rev-vdW-DF2 gives SnICl [Pnma] an atomic volume of 33 Å^3/atom.
r²SCAN+rVV10 predicts that LiAgHg₂CdTe₄ [P4̄2m] has an atomic volume of 31 Å^3/atom.